GGA-PBEsol gives SnTiSe₄ [P222₁] a mean electron mass of 0.38 m_e. r²SCAN gives Sr2CaTe3 [P-3m1] a mean electron mass of 0.36 m_e. rSCAN predicts that ordered Cs₀.₅RbK₀.₅S [P4̄m2] has a mean electron mass of 0.35 m_e. HSE predicts that MgBeGe2P4 [I-4] (remark: doubtful) has a mean electron mass of 0.44 m_e. r²SCAN gives SrScTe3 [C2/m] a mean electron mass of 0.79 m_e. mBJ predicts that Sc₃RbK₂Se₆ [Cm] (remark: doubtful) has a mean electron mass of 0.97 m_e. rVV10 predicts that XeCl₂ [I4/mmm] (remark: doubtful) has a mean electron mass of 0.69 m_e. LAK gives In2GaP2Sb [I-4m2] a mean electron mass of 0.08 m_e. r²SCAN gives ZnGeTeO₆ [P312] a mean electron mass of 0.28 m_e. HSE gives ordered Ca₀.₈Sr₀.₂O [I4/m] (remark: doubtful) a mean electron mass of 0.54 m_e. LAK predicts that BeCs₄Sb₂ [R3̄m] has a mean electron mass of 0.34 m_e. GLLB-SC gives TiZnN₂ [I4̄2d] a mean electron mass of 0.82 m_e. GGA-PBEsol gives rock-salt NaBr (under uniaxial strain of -2% in the [110] direction) a mean electron mass of 0.31 m_e. GGA-PBEsol predicts that ordered LiMg₀.₅Cd₀.₅Sb [P4̄m2] has a mean electron mass of 0.11 m_e. GGA-PBEsol predicts that ordered LiTlS₀.₅Te₁.₅ [C2] has a mean electron mass of 0.14 m_e. DFT-LDA predicts that Na6O2S [P-31m] has a mean electron mass of 0.28 m_e.